compound	symmetry	case	theory	remark	result
tetragonal nickel aluminum oxide	I4₁/amd	Ru replacing Al, on 1 of 8 sublattice sites	r²SCAN	-	density of states N(E) averaged over approximately EF ± 0.4 eV 0.052 states/eV per atom; spin polarisation in the vicinity of the Fermi level -81.32 %; cell spin magnetic moment 9 μB; largest on-site spin moment 1.651 μB
orthorhombic titanium aluminide(010)	Pmma	9.7 Å thick film	r2SCAN+D3(BJ)-ATM	-	surface formation energy 1.87 J/m^2
Rh4Co5	I4/mmm	(110) surface, 10.8 Å film	rev-vdW-DF2	doubtful: it includes the strain energy of another functional's geometry	surface formation energy 2.57 J/m^2
Ta2NbW13	Amm2	-	r²SCAN	-	atomic volume 16.3 Å3/atom